Computed values

| Crystal | Space group | Functional | Result |
|---|---|---|---|
| sarcopside Fe3(PO4)2 | P21/c | r2SCAN+U | elastic constant C44 54.6 GPa; elastic constant C55 40.0 GPa; elastic constant C66 34.7 GPa; elastic constant C15 -23.2 GPa; elastic constant C25 -14.1 GPa; elastic constant C35 -12.0 GPa |
| Ru2GeP | P21/c | r2SCAN meta-GGA | elastic constant C46 -0.2 GPa |
| monoclinic ordered LaSn₀.₂₅Si₀.₇₅ | Cm | r2SCAN meta-GGA | elastic constant C11 91.3 GPa; elastic constant C12 40.4 GPa; elastic constant C13 38.6 GPa; elastic constant C22 113 GPa; elastic constant C23 50.0 GPa; elastic constant C33 125 GPa |
| CrSbF10 | P21/c | r2SCAN+U+rVV10 | elastic constant C44 16.2 GPa; elastic constant C55 14.3 GPa; elastic constant C66 13.7 GPa; elastic constant C15 1.9 GPa; elastic constant C25 -0.6 GPa; elastic constant C35 0.9 GPa |